Task: estimate the DFT (LDA) result for ordered BeSe0.5S0.5 (Imma, #74).
Answer: highest Γ-point phonon frequency of the simulation cell 678.1 cm⁻¹ and mixing energy relative to BeSe and BeS in the P4/nmm structure 0.753 meV atom⁻¹

Q: What does PET-OMAD-S (machine-learned potential) give for SrGaSn3 intermetallic (I4mm, #107) (remark: doubtful: this method may have relaxed the cell to another structure than the given one)?
A: The Voigt–Reuss–Hill shear modulus is 10.46 GPa and the E_Hill is 29.06 GPa.

Task: estimate the DFT-PBEsol result for Al3CoSc3SiGe (P-6, #174).
Answer: density of states N(E) averaged over approximately E_F ± 0.4 eV 0.358 states/eV per atom, Voigt–Reuss–Hill shear modulus 87.03 GPa, E_Hill 207.5 GPa, highest Γ-point phonon frequency of the simulation cell 387.9 cm⁻¹, mixing energy relative to Sc3CoAl3Ge2 and Sc3CoAl3Si2 in the P-62m structure -0.010 meV atom⁻¹ and ν_H 0.192

Task: estimate the r2SCAN+D3(BJ) result for GaBiCl6 (gallium bismuth chloride) (P312, #149).
Answer: mean atomic volume 27.8 A^3/atom

Task: estimate the hybrid DFT (HSE06) result for LaAgO (lanthanum silver oxide) (P4/nmm, #129).
Answer: B_0 58 GPa

Q: What does DFT-PBEsol give for Sc2Pd2Zn intermetallic (Immm, #71) (with the lattice vectors of Sc2Ni2Zn)?
A: The density of states N(E) averaged over approximately E_F ± 0.2 eV is 0.625 states/eV per atom, the free-carrier plasma energy averaged over all directions is 4.401 eV and the orientationally averaged ρλ figure of merit is 12.19 10⁻¹⁶ Ω m².

Task: estimate the DFT (r2SCAN) result for rock-salt zirconium nitride (Fm-3m, #225) (under biaxial strain of -2.4% in the (111) plane) (remark: without LO-TO splitting).
Answer: highest optical phonon frequency at Γ 515 cm⁻¹

Task: estimate the DFT (r2SCAN) result for rhombohedral lanthanum gallate.
Answer: lowest ω_opt(Γ) (< 0 if imaginary) 36.03 cm⁻¹, one-third of the trace of the high-frequency dielectric tensor 4.647, polarization-averaged long-wavelength refractive index 2.156 and birefringence (n_e − n_o) -0.052

Q: What does DFT (r2SCAN) give for Mg2HgZn3Te6 (magnesium mercury zinc telluride) (P3m1, #156)?
A: The D_calc is 5.340 g cm⁻³, the mean NN distance is 2.697 Å, the unit cell dimension a is 4.449 Å, the c-axis lattice parameter is 21.96 Å and the ⟨d⟩ from the Mg site to its 4 NNs is 2.771 Å.

Task: estimate the RPA@r2SCAN result for CoNiP (cobalt nickel phosphide) (P4/nmm, #129).
Answer: heat of formation -0.41 eV/atom

Q: What does DFT-PBEsol give for Mg3Cu2In intermetallic (P4/mmm, #123)?
A: The heat of formation is -0.08 eV/atom.

Q: What does DFT-PBEsol give for LaMoN3 (Ama2)?
A: The heat of formation is -0.98 eV/atom.

Q: What does DFT (r2SCAN) give for LaHfCu2 intermetallic (P4/mmm, #123) (with the lattice vectors of LaHfRh2)?
A: The ab-plane ρ × λ is 8.620 10⁻¹⁶ Ω m² and the ρ_0λ along c is 12.92 10⁻¹⁶ Ω m².

Q: What does DFT (r2SCAN) give for Pb4HgS5 (lead mercury sulfide) (I4, #79)?
A: The heat of formation is -0.56 eV/atom.

Task: estimate the PBEsol+D3(BJ) result for β-magnesium silicide (under biaxial strain of +3% in the (110) plane).
Answer: lowest ω_opt(Γ) (< 0 if imaginary) 242.1 cm⁻¹

Task: estimate the DFT (LDA) result for GaCuSTe (I212121, #24).
Answer: heat of formation -0.39 eV/atom

Task: estimate the PET-OMAD-S (machine-learned potential) result for ZnHg2SeTe2 (Imm2, #44) ([100] axis strained uniaxially by -3.6%).
Answer: energy relative to the unstrained structure 5.277 meV atom⁻¹ and longitudinal stress in uniaxial tension (+) or compression (−) -1.572 GPa

Q: What does SevenNet-0 (machine-learned potential) give for MoAu5 intermetallic (Cmmm, #65) (remark: not the ground state)?
A: The mean atomic volume is 17.4 A^3/atom.

Task: estimate the DFT (r2SCAN) result for magnesium selenide (MgSe) (R3m, #160) ([1-100] axis strained uniaxially by +1.6%).
Answer: mean atomic volume 26.3 A^3/atom

Q: What does hybrid DFT (HSE06) give for TiNb3CN3 (Pm-3m) (remark: doubtful: the k-mesh, or the interpolation on it, may be too coarse)?
A: The density of states N(E) averaged over approximately E_F ± 0.2 eV is 0.449 states/eV per atom.

Q: What does HSE12s give for Ti3GaAl2 (Cmmm)?
A: The mean atomic volume is 15.8 A^3/atom.

Q: What does Stillinger-Weber (force field) give for Zn4S2SeTe (I-4, #82)?
A: The Voigt–Reuss–Hill shear modulus is 34.96 GPa, the E_Hill is 91.81 GPa, the single-crystal elastic constant C11 is 117.4 GPa, the single-crystal elastic constant C12 is 63.45 GPa, the single-crystal elastic constant C13 is 64.18 GPa and the single-crystal elastic constant C33 is 117.6 GPa.

Q: What does rVV10 give for hafnium triselenide (HfSe3) (P21/m, #11) ([010] axis strained uniaxially by +0.75%) (remark: doubtful: the smearing may have much effect on the result; without LO-TO splitting)?
A: The highest optical phonon frequency at Γ is 260 cm⁻¹.
Measurements on unstrained HfSe3 (P21/m) find a highest zone-centre phonon of 296 cm⁻¹ (Ag diatomic Se-Se stretch, Raman).

Task: estimate the DFT-PBEsol result for MoNi intermetallic (P4/mmm, #123).
Answer: lowest ω_opt(Γ) (< 0 if imaginary) 183.2 cm⁻¹, phonon-limited basal-plane resistivity at room temperature 14.24 micro-ohm cm, c-axis resistivity due to electron-phonon scattering at room temperature 19.58 micro-ohm cm, EPC constant λ 0.745 and mean free path of electrons at room temperature 4.471 nm